Simulation summary

According to PBEsol+DMFT at 600 K with a fixed double counting, paramagnetic, RaTi₂OTe₂ in P4/mmm (double counting: fixed, kelvin: 600) has a PM-state E_gap (DMFT) of 0.0 eV, an effective mass enhancement from dynamical mean-field theory of 1.7, a linear specific-heat coefficient γ (DMFT, per f.u.) of 26.0 mJ/(mol K²), a largest screened local moment along one axis from paramagnetic DMFT of 0.7 μB and a largest DMFT instantaneous local moment m_inst along the spin quantisation axis of 1.69 μB.
According to PBEsol+DMFT at 600 K with a fixed double counting, paramagnetic, VMn₂H₂ in P3̄m1 (double counting: fixed, kelvin: 600) has a PM-state E_gap (DMFT) of 0.0 eV, an effective mass enhancement from dynamical mean-field theory of 2.1, a linear specific-heat coefficient γ (DMFT, per f.u.) of 24.2 mJ/(mol K²), a largest screened local moment along one axis from paramagnetic DMFT of 1.0 μB and a largest DMFT instantaneous local moment m_inst along the spin quantisation axis of 2.24 μB.